Calculated properties

| Compound | Case | Functional | Remark | net areal density of Cu atoms added per cycle at 100 °C [atoms/nm²] |
|---|---|---|---|---|
| thermal ALD of Cu on Cu(111) from [Cu(Me-amd)]2, then O2, then NH3 | doses: 10 Pa for 2 s then 100 Pa for 10 s then 100 Pa for 10 s, with 5 s purges, Me-amd: N,N'-dimethylacetamidinate | a mean-field microkinetic model on optB88-vdW//rev-vdW-DF2 (worse than guessing on published processes) | this model missed its lab check; the precursor already loosens a ligand as it lands; the model has no sink for the precursor's carbon, so any that stays limits growth; saturation is unsure, as dense layers rebuild the surface; no growth of Cu, with solid CuO favoured; that may be false, as this functional puts deposition too far uphill | 0.00 |